Calculated properties

Compound	Space group	Case	Theory	Remark	Result
intermetallic Al<sub>3</sub>Hf	#139	free-standing (112) slab, 3.05 nm thick,, Al3Ti-type (D0₂₂), slab of 13 atomic layers	PBEsol on rescaled r2SCAN geometries	-	Fermi-level DOS per atom 0.363 states/(eV atom)
C diffusion along the coincidence interface of Cu(111) with O-terminated α-quartz SiO2(0001)	-	matched at 4:1 surface cells, rotated by 0°, SiO2 strained by 2.8% and 2.8%	GGA-PBEsol	the same calculation in r2SCAN missed its lab check; an idealized interface	energy barrier for interstitial carbon migration parallel to [-101] 0.41 eV; energy barrier for interstitial carbon migration parallel to [1-21] 0.41 eV